First-principles data

alpha-cristobalite SiO2 (101) surface bearing 4.9 F per square nanometre, ligand transfer F* + Si(CH3)3(OCH3) → OCH3* + SiF(CH3)3, which hands OCH3 to a top Si atom (originally bonded to 3 O and 1 F), 1.63 nm² cell by r2SCAN+rVV10 => O-Si separation at the saddle point (bond formed in the reaction) 1.71 Å, Si-F separation at the saddle point (bond formed in the reaction) 1.85 Å, silicon-oxygen distance in the transition-state geometry, for the bond that breaks 2.08 Å, fluorine-silicon distance in the transition-state geometry, for the bond that breaks 1.92 Å, lower bound on the imaginary frequency of the transition state 133 cm-1